Simulation summary

When the third transition state in the aqueous cleavage of the Si-Si bond of SiH(OH)2-SiH3 (a cluster model of silicon) by HF2⁻ with NH4⁺ (3 further explicit waters, etchant at 1 mol/L, its parts already together, associative path; at this point: 3 H transfers) is calculated with ωB97M-V/SMD//B3LYP-D4, the IAO charge on the central Si atom is 1.71 e and the IAO charge on the leaving Si is -0.12 e.
When the fourth transition state in the aqueous cleavage of the Si-Si bond of SiF3-Si(SiH3)(GeH3)2 (a cluster model of SiGe) by OH⁻ (3 further explicit waters, etchant at 1 mol/L, associative path; at this point: H transfer) is calculated with ωB97M-V/SMD//B3LYP-D4, the IAO charge on the central Si atom is 2.05 e and the IAO charge on the leaving Si is -0.30 e.